Computed values

- 4H-SiC (space group P6₃mc), vacancy–boron complex (V_C–B_C), 4H polytype, charge 0, spin 1/2, on the quasi-cubic site of C and the quasi-cubic site of C, about C1 symmetry, nucleus: C with 4 Si at 1.85 to 1.89 Å, 1.85 Å from the atom with the most spin: DFT-HSE06 isotropic ¹³C hyperfine coupling constant 25.8 MHz, b(¹³C) (where A∥ = a + 2b) 3.60 MHz, site spin magnetisation (Voronoi-cell integration) 0.039 electrons, atomic s spin population ρs (PAW sphere) 0.004 electrons, PAW-sphere p spin population of the atom 0.018 electrons
- cubic C (space group Fd3̄m), substitutional arsenic atom (As_C), charge 0, spin 1/2, about C3v symmetry, nucleus: C with 3 C at 1.52 Å and 1 As at 1.79 Å, 1.79 Å from the atom with the most spin: r2SCAN on HSE06 geometries (remark: the cell is far too small for this state; in a test radical the isotropic part was over 25% off the all-electron value) isotropic ¹³C hyperfine coupling constant 72.3 MHz, b(¹³C) (where A∥ = a + 2b) 1.68 MHz